First-principles data

* AgCuS<sub>4</sub>Sc<sub>2</sub> [P3m1, #156]: HSE06, on the structure from HSEsol HSE06 electronic dielectric constant 7.09
* strontium selenogallate [Cccm, #66]: HSE06, on the structure from HSEsol HSE06 electronic dielectric constant 5.67
* magnesium nitride chloride [P3m1, #156]: HSE06, on the structure from r²SCAN HSE06 electronic dielectric constant 4.03
* AgBS<sub>2</sub> [I-42d, #122]: HSE06, on the structure from HSEsol HSE06 electronic dielectric constant 6.61
* defect chalcopyrite mercury gallium sulfide [I-4, #82]: HSE06, on the structure from r²SCAN+rVV10 HSE06 electronic dielectric constant 5.80
* Ca<sub>2</sub>IN [P6<sub>3</sub>/mmc, #194]: HSE06, on the structure from r²SCAN HSE06 electronic dielectric constant 4.97
* F<sub>6</sub>FeTl [R-3, #148]: HSE06, on the structure from r²SCAN+U HSE06 electronic dielectric constant 2.60
* copper niobium sulfide [I222, #23]: HSE06, on the structure from r²SCAN+rVV10 HSE06 electronic dielectric constant 7.59
* Mg5SeS4 [R-3m]: HSE06, on the structure from r²SCAN+rVV10 HSE06 electronic dielectric constant 5.14
* HgNa<sub>2</sub>O<sub>2</sub> [I4/mmm, #139]: HSE06, on the structure from r²SCAN HSE06 electronic dielectric constant 3.26